PET-OMat-S (machine-learned potential) run on antiperovskite La3InN finished: max. Γ phonon freq. (computed cell) = 304.3 cm-1
PET-OMat-S (machine-learned potential) run on orthorhombic MnFeNiGa (space group Imm2) finished: max. Γ phonon freq. (computed cell) = 281.0 cm-1
DFT-HSE06 run on triclinic MgGaAlSe2STe (space group P1) finished: max. Γ phonon freq. (computed cell) = 416.4 cm-1, energy of mixing ΔE_mix (reference states: MgGaAlSe3Te and MgGaAlS3Te, both in space group P1) = 2.082 meV/atom
DFT-r2SCAN run on NaLi3B2F10 (space group C2/m) finished: max. Γ phonon freq. (computed cell) = 1096 cm-1
MACE-MPA-0 (machine-learned potential) run on tetragonal CrIrAu2 (space group P4/mmm) finished: max. Γ phonon freq. (computed cell) = 207.5 cm-1, energy of mixing ΔE_mix (reference states: CrIr3 and CrAu3, both in space group Pm-3m) = 226.4 meV/atom
MACE-MPA-0 (machine-learned potential) run on monoclinic KSePS (space group Cc), in the KSeAsS lattice finished: max. Γ phonon freq. (computed cell) = 471.4 cm-1
DFT-r2SCAN run on orthorhombic AlGa4N3O3 (space group Pmm2) finished: max. Γ phonon freq. (computed cell) = 863.3 cm-1, energy of mixing ΔE_mix (reference states: Al5N3O3 and Ga5N3O3, both in space group Pmm2) = 39.97 meV/atom
DFT-r2SCAN run on orthorhombic KRbNa2Cd2Te4 (space group C222) finished: max. Γ phonon freq. (computed cell) = 218.2 cm-1, energy of mixing ΔE_mix (reference states: RbNaCdTe2 and KNaCdTe2, both in space group I-4m2) = 0.572 meV/atom
r2SCAN+D3(BJ) run on monoclinic Hg3Sb2AsP3 (space group Cm) finished: max. Γ phonon freq. (computed cell) = 384.2 cm-1, energy of mixing ΔE_mix (reference states: HgAsP and HgSbP, both in space group R3m) = 2.778 meV/atom
MACE-MPA-0 (machine-learned potential) run on tetragonal ZnGa2SiP4 (space group I-42m) finished: max. Γ phonon freq. (computed cell) = 425.5 cm-1
PBE0-1/3 run on cubic Rb2KIrBr6 (space group Fm-3m) finished: max. Γ phonon freq. (computed cell) = 230.0 cm-1
DFT-HSE06 run on tetragonal Rb2NiO2 (space group I4/mmm) finished: max. Γ phonon freq. (computed cell) = 843.9 cm-1, largest atomic spin magnetic moment = 1.464 μ_B
r2SCAN+D3(BJ) run on Al4Se3SH4 (space group P1) finished: max. Γ phonon freq. (computed cell) = 4365 cm-1
SevenNet-0 (machine-learned potential) run on tetragonal VMn2Al (space group I4/mmm) finished: max. Γ phonon freq. (computed cell) = 336.7 cm-1
MACE-MPA-0+D3(BJ) (machine-learned potential) run on stannite Cu2CdSiTe4 (space group I-42m) finished: max. Γ phonon freq. (computed cell) = 346.4 cm-1
DFT-HSE06 run on triclinic Mg2HgSeTe2 (space group P1) finished: max. Γ phonon freq. (computed cell) = 277.6 cm-1
DFT-r2SCAN run on monoclinic Rb2Ra2S2O (space group Cm) finished: max. Γ phonon freq. (computed cell) = 288.2 cm-1, energy of mixing ΔE_mix (reference states: Rb2Ra2O3 and Rb2Ra2S3, both in space group C2/m) = 28.25 meV/atom
DFT-r2SCAN run on Ca7MgSi4 (space group P-43m) finished: max. Γ phonon freq. (computed cell) = 261.4 cm-1, energy of mixing ΔE_mix (reference states: Mg2Si and Ca2Si, both in space group Fm-3m) = 19.49 meV/atom
DFT-PBEsol run on rhombohedral MnSnBr6 (space group R-3) finished: max. Γ phonon freq. (computed cell) = 194.7 cm-1, largest atomic spin magnetic moment = 4.242 μ_B
DFT-PBEsol run on cubic Ca2BrF3 (space group Pn-3m) finished: max. Γ phonon freq. (computed cell) = 373.9 cm-1
DFT-PBEsol run on Ca5MgGe2O2 (space group Imm2) finished: max. Γ phonon freq. (computed cell) = 389.5 cm-1
PET-OMat-S (machine-learned potential) run on triclinic PdTe5 (space group P-1) finished: max. Γ phonon freq. (computed cell) = 160.6 cm-1
DFT-r2SCAN run on monoclinic CaBiF5 (space group C2/c) finished: max. Γ phonon freq. (computed cell) = 434.6 cm-1
PET-MAD-S 1.6+D3(BJ) (machine-learned potential) run on orthorhombic germanium dichloride (space group Pnma) finished: max. Γ phonon freq. (computed cell) = 455.8 cm-1
PET-OMat-S (machine-learned potential) run on tetragonal ZrTiPd2Si2 (space group P-4m2) finished: max. Γ phonon freq. (computed cell) = 323.2 cm-1
DFT-PBEsol run on rhombohedral cadmium cyanamide (space group R-3m) finished: max. Γ phonon freq. (computed cell) = 2042 cm-1
MACE-MPA-0 (machine-learned potential) run on cubic CrAu3 (space group Pm-3m) finished: max. Γ phonon freq. (computed cell) = 169.9 cm-1
DFT-HSE06 run on cubic CsRbKIrBr6 (space group F-43m) finished: max. Γ phonon freq. (computed cell) = 222.0 cm-1
DFT-PBEsol run on monoclinic In4Sn3GeBi4 (space group Cm) (remark: doubtful: the cells may differ in a second way, such as a distortion that only some of them made, so their differences needn't come from the stated change) finished: max. Γ phonon freq. (computed cell) = 108.6 cm-1, energy of mixing ΔE_mix (reference states: InSnBi and InGeBi, both in space group I4mm) = 4.311 meV/atom
PET-OMat-S (machine-learned potential) run on WSnO4 (space group Cmmm) (remark: doubtful: it relaxed to a cell whose proportions differ from the given one's by over 8%) finished: max. Γ phonon freq. (computed cell) = 717.3 cm-1
HSE03 run on orthorhombic TiAg2Au (space group Fmmm) (remark: doubtful) finished: max. Γ phonon freq. (computed cell) = 207.3 cm-1
DFT-r2SCAN run on Si2SO3 (space group C2) finished: max. Γ phonon freq. (computed cell) = 1074 cm-1, energy of mixing ΔE_mix (reference states: SiS2 and SiO2, both in space group I-42d) = 59.50 meV/atom